{"formula": "ordered Hf0.5Zr0.5O2", "sg": "Pc", "case": "Ta-La pair (Ta_Hf–La_Hf), alloy with ordered site occupancies, energetically preferred defect structure taken separately for each charge", "xc": "hybrid DFT (HSE06)", "remark": "the supercell may bias an open shell's anisotropy; not checked against measurements", "lowest principal value of the elastic dipole tensor for q = -1, E_F = E_VBM (positive = expansive) [eV]": 12.4, "middle eigenvalue of the elastic dipole tensor, charge state -1, E_F at the valence band maximum (positive for lattice expansion) [eV]": 18.0, "maximum eigenvalue of the elastic dipole tensor P_ij for q = -1 and E_F = E_VBM (positive = expansive) [eV]": 23.0}
{"formula": "wurtzite AlN", "sg": "P6_3mc", "case": "Hf-Be pair (Hf_Al–Be_Al), minimum-energy configuration at every charge state", "xc": "hybrid DFT (HSE06)", "remark": "not checked against measurements", "lowest principal value of the elastic dipole tensor for q = -1, E_F = E_VBM (positive = expansive) [eV]": -2.7, "middle eigenvalue of the elastic dipole tensor, charge state -1, E_F at the valence band maximum (positive for lattice expansion) [eV]": 11.2, "maximum eigenvalue of the elastic dipole tensor P_ij for q = -1 and E_F = E_VBM (positive = expansive) [eV]": 12.6}
{"formula": "HfO2", "sg": "Pca21", "case": "Ti on Hf's site next to interstitial H, in its lowest form at each charge", "xc": "DD-r²SCAN", "remark": "not checked against measurements", "lowest principal value of the elastic dipole tensor for q = +1, E_F = E_VBM (positive = expansive) [eV]": -11.2, "middle eigenvalue of the elastic dipole tensor, charge state +1, E_F at the valence band maximum (positive for lattice expansion) [eV]": -2.5, "maximum eigenvalue of the elastic dipole tensor P_ij for q = +1 and E_F = E_VBM (positive = expansive) [eV]": -1.6}
{"formula": "zincblende InP", "case": "substitutional Pd on the In site, minimum-energy configuration at every charge state", "xc": "hybrid DFT (HSE06)", "remark": "the same atoms are lower as another defect; the spin is unsure", "lowest principal value of the elastic dipole tensor for q = +1, E_F = E_VBM (positive = expansive) [eV]": -8.3, "middle eigenvalue of the elastic dipole tensor, charge state +1, E_F at the valence band maximum (positive for lattice expansion) [eV]": -3.8, "maximum eigenvalue of the elastic dipole tensor P_ij for q = +1 and E_F = E_VBM (positive = expansive) [eV]": -3.6}